When the reaction O-H* + Hf(OiPr)4 → O-Hf(OiPr)3* + iPrOH (Hf(OiPr)4 = tetraisopropoxohafnium) at a full inhibitor layer of acetic acid (bound by AcOH + OH* → C2H3O2* + H2O; 3.4 per nm²), less one molecule per cell, on amorphous SiO$_2$ with 4.1 OH per 100 Å² of surface (supercell area of 1.45 nm²) is calculated with optB88-vdW//r²SCAN+rVV10 (remark: not checked against measurements; one patch of a glass that a learned potential made; the slab has a lower form), the reaction energy (from the separated reactants to the adsorbed products) is -2.13 eV.
When the reaction Al(CH3)Cl* → AlCl* + CH3* on Mo(321) is calculated with RPBE//rev-vdW-DF2, the activation barrier from the adsorbed reactant is 0.21 eV.
We ran r²SCAN+rVV10 on the etch step (*Si)SiBr3 → *SiBr + SiBr2(g) (SiBr2 leaving) on Si(111) with one H bonded to every outermost Si atom (cell area 1.15 nm²) (remark: not checked against measurements) and found that its reaction energy (to the adsorbed products, before desorption) is 1.46 eV.
When the Rh(111)/Si-terminated 3C-SiC(111) coincidence interface containing Cl (1 solute per 0.75 nm², 4:3 surface unit cell match, twist angle 30°, SiC strain 0.7% and 0.7%) is calculated with DFT-r2SCAN (remark: not checked against measurements; an idealized interface, with no sites tried inside the SiC; the conductor would break within itself first; includes a transfer of charge that parted faces wouldn't have), the free-surface segregation energy from a substitutional site in bulk Rh (negative if bound) (solute on the SiC fracture surface) is -6.11 eV.
We ran r²SCAN with semicore states on an O atom (bonded to 1 Ga and 2 Zn at 1.91 to 1.97 Å) in low-density non-crystalline InGaZnO$_4$ (mass density 5.53 g/cm³) (undefected host, quenched structure no. 2) (remark: such values missed their lab check; a learned potential made the glass) and found that its quadrupole coupling C_Q of ¹⁷O is -3.37 MHz.
When TiCl$_4$ adsorbed on hydroxylated m-HfO$_2$($\bar{1}$11), 2.3 terminal + 2.3 bridging OH nm⁻² (not dissociated, surface concentration 0.76E14 cm-2) is calculated with rev-vdW-DF2//r²SCAN+rVV10 (remark: not checked against measurements; a bond of the surface opens), the adsorption energy (negative if bound) is -1.99 eV.
We ran PBEsol on r²SCAN geometries on Cu on Ru's site at the coherent twin boundary on (111) in Ru (Fm-3m) (remark: not checked against measurements; the reference site may not be converged) and found that its segregation energy (on the site nearest the fault plane, negative if bound) is 0.100 eV and its segregation energy (on the lowest site near the fault, negative if bound) is -0.084 eV.
We ran optB88-vdW//rev-vdW-DF2 on the reaction Ti(HN(CH3)2)Cp(NH)* → TiCp(NH)* + HN(CH3)2* on N/Ti-terminated TiN(100) (remark: the same calculation in rev-vdW-DF2 missed its lab check; no saddle, as the path falls straight to the products) and found that its energy of the proposed path's top above the adsorbed reactant is 0.31 eV.
We ran r²SCAN+rVV10 on acetic acid adsorbed on bare NiSi(010), in the setting Pnma, whose b is the shortest axis (not dissociated, surface concentration 0.89E14 cm-2) (remark: the thin slab distorts; the surface is metastable, as it has a lower form; at best metastable, as a reacted form is lower in r2SCAN+rVV10) and found that its deformation energy of the surface is 0.29 eV, its deformation energy of the adsorbate is 3.20 eV, its interaction energy of the deformed adsorbate and surface is -5.44 eV and its nonlocal dispersion term of the adsorption energy is -0.35 eV.
We ran harmonic transition-state theory on rev-vdW-DF2 on c-C5H5(a) → c-[CCHCHCHCH](a) + H(a) on CoSi$_2$(111) (Si-terminated) (remark: this method missed its lab check on barriers) and found that its log10 of the forward rate constant in s⁻¹ (200 °C) is 5.9, its log10 of the forward rate constant in s⁻¹ (300 °C) is 7.3, its log10 of the forward rate constant in s⁻¹ (400 °C) is 8.3 and its log10 of the backward rate constant in s⁻¹ (300 °C, per site at unit coverages) is 5.2.
When the reaction [S]* + Mo(C6H6)2 → [S]Mo(C6H6)* + C6H6 at a full inhibitor layer of butanethiol (bound by BuSH → C4H9* + S* + ½ H2; 2.7 per nm²) on bare W(110) (1.48 nm² cell) is calculated with r²SCAN+rVV10 (remark: not checked against measurements; an unconfirmed saddle), the activation barrier (from the adsorbed state) is 2.52 eV.